Computed values

B2GP-PLYP-D3(BJ)//ωB97X-D3(BJ) gives e + GaCl2(OH) → OH + GaCl2+ + 2e (dissociative ionization, gas phase) (remark: not checked against measurements) a thermochemical reaction threshold ΔE(0 K) of 12.35 eV.